DFT results

Q: What does rev-vdW-DF2 give for the band of the antisymmetric C-H stretch of CH3 bonded to C (6 modes per cell) at the reacting site after the step O-HfCl3* + tBuOH → O-HfCl2(OtBu)* + HCl (earlier: HfCl4 binds at O-H and loses Cl as HCl) on α-cristobalite SiO2(101) surface with 4.9 single silanol groups per nm² (1.6 nm² cell) (remark: such values missed their lab check in r2SCAN+rVV10; the product may have lower forms)?
A: The harmonic vibrational frequency (intensity-weighted average) is 3018 cm^-1.